Computed values

We ran r2SCAN+rVV10 on a neutral O monovacancy (next to 1 Fe) in YFe2O4 [C2/m] (28-atom cell) (remark: doubtful: a label or description may not fit the structure that was computed) and found that its M_tot per cell is 0.000 Bohr magnetons and its maximum spin magnetic moment on a single atom is 3.716 Bohr magnetons. We ran TASK on the (11-20) facet of LaMnSbO6 [P312] (5.1 Å film) and found that its maximum spin magnetic moment on a single atom is 2.957 Bohr magnetons. When MnPd4 [I4/m] is calculated with GGA-PBEsol (remark: not the ground state), the computed band-gap energy is 0.00 eV. When CuAl3 [R-3m] is calculated with HSE, the N(E) within ~0.2 eV of E_F is 0.320 states/eV per atom. We ran r²SCAN on Al substituting for Fe (site 2 of 6) in MnFe9CoPt [P4mm] (1 in 18) and found that its lattice parameter along the a axis is 4.099 Å, its c-axis length is 8.826 Å, its average distance from the impurity site to the 8 nearest atoms is 2.521 Å and its lattice volume change on a per-atom basis is 0.972 %. We ran HSE on Cu3In [I4/mmm] (remark: doubtful: it includes the strain energy of another functional's geometry) and found that its ΔE_f is -0.03 eV/atom. We ran PBEsol+D3 on neutral interstitial K in CsK2Cu3Sb2 [R-3m] (32-atom cell, from the pure elements) (remark: doubtful: it includes the strain energy of another functional's geometry) and found that its defect formation enthalpy ΔH_f is -0.07 eV. When substitutional Ag on the Hf site (14-fold site) in Hf3AlN [Cmcm] (1 in 18) is calculated with rev-vdW-DF2 (remark: doubtful: it includes the strain energy of another functional's geometry), the ΔE_sub is 2.76 eV. When neutral interstitial O in MnPt3O6 [Cmmm] (30-atom cell) is calculated with HSE (remark: not the ground state), the computed widest band gap in the vicinity of the Fermi level is 1.044 eV, the computed energy separation between the highest filled and lowest empty states is 1.044 eV, the M_tot per cell is 15 Bohr magnetons and the maximum spin magnetic moment on a single atom is 4.563 Bohr magnetons. When the (001) surface of YGeBi [Cmcm] (6.2 Å film) is calculated with HISS (remark: doubtful: it includes the strain energy of another functional's geometry), the E_surf is 0.89 J/m². When BiAs3Se6 [P2_1/m] is calculated with HSE, the computed widest band gap in the vicinity of the Fermi level is 0.964 eV and the computed energy separation between the highest filled and lowest empty states is 0.964 eV. When a (100) film of BaPtAuBi2 (about 10 Å thick (on the ordered crystal's own axes), with Sb for the outermost Bi) is calculated with HSE12, the N(E) within ~0.2 eV of E_F is 0.298 states/eV per atom. We ran MACE-MPA-0 (machine-learned potential) on LaZnSi [F222] and found that its Hill-averaged shear modulus G_H is 50.81 GPa, its E_VRH is 122.6 GPa, its c11 is 124.5 GPa, its c12 is 49.38 GPa, its c13 is 33.41 GPa and its c33 is 144.4 GPa. We ran HSE on Sc3ZrO6 [P2_1/m] and found that its computed band-gap energy is 0.00 eV. We ran r2SCAN+D3(BJ) on the (010) facet of Mg8Ag2In [Imm2] (14.2 Å film) and found that its vacuum work function is 3.68 eV. We ran r2SCAN+SOC on the (11-20) facet of AgCu6 [R-3] (10.2 Å film) and found that its N(E) within ~0.2 eV of E_F is 0.323 states/eV per atom.